{"formula": "Ta2WFe", "sg": "P4/mmm", "xc": "r2SCAN", "stiffness coefficient c11 [GPa]": 352, "stiffness coefficient c12 [GPa]": 163, "stiffness coefficient c13 [GPa]": 152, "stiffness coefficient c33 [GPa]": 372, "stiffness coefficient c44 [GPa]": 70.9, "stiffness coefficient c66 [GPa]": 58.3}
{"formula": "Ca2IrGa6", "sg": "C2/m", "xc": "r2SCAN", "mean atoms-in-molecules (AIM) charge on Ca [e]": 1.36, "mean atoms-in-molecules (AIM) charge on Ir [e]": -1.42, "mean atoms-in-molecules (AIM) charge on Ga [e]": -0.22}
{"formula": "TaNiIrAl", "sg": "I-4m2", "xc": "r2SCAN", "remark": "metallic, and in good metals electrons carry most of the heat", "ratio of bulk to shear moduli (K/G)": 2.70, "longitudinal speed of sound [km/s]": 5.12, "shear wave velocity [km/s]": 2.55, "Debye velocity [km/s]": 2.86, "Debye temperature [K]": 351, "minimum lattice thermal conductivity [W m-1 K-1]": 0.97}
{"formula": "SrCaMnS3", "sg": "Pnma", "xc": "r2SCAN shifted to the HSE06 gap", "refractive index in the long-wavelength limit": 2.24, "electronic dielectric constant": 5.02, "index of refraction n for 589 nm light": 2.35, "zero-frequency electronic birefringence Δn(0)": 0.027, "refractive-index anisotropy at 589 nm": 0.040, "constringence": 15}
{"formula": "Cu3FeSe4", "sg": "P-43m", "xc": "r2SCAN", "rigidity modulus [GPa]": 18.2, "E-modulus [GPa]": 46.6, "negative ratio of transverse to axial strain": 0.28, "density [g/cm³]": 5.53, "bulk modulus (K) [GPa]": 35.0, "universal anisotropy factor A_U": 0.00}
{"formula": "Cu2AuSn4", "sg": "R-3m", "xc": "r2SCAN", "wavelength of the reflectance dip [nm]": 750, "reflectance R(λ_dip) [%]": 75}
{"formula": "SrNiRh", "sg": "Imma", "xc": "r2SCAN", "stiffness coefficient c11 [GPa]": 148, "stiffness coefficient c12 [GPa]": 67.9, "stiffness coefficient c13 [GPa]": 76.6, "stiffness coefficient c22 [GPa]": 157, "stiffness coefficient c23 [GPa]": 70.4, "stiffness coefficient c33 [GPa]": 143}
{"formula": "ErFe2B2", "sg": "I4/mmm", "xc": "r2SCAN", "Er site magnetic moment without 4f moments [μ_B]": -0.06, "Fe site magnetic moment without 4f moments [μ_B]": 1.83, "B site magnetic moment without 4f moments [μ_B]": -0.15}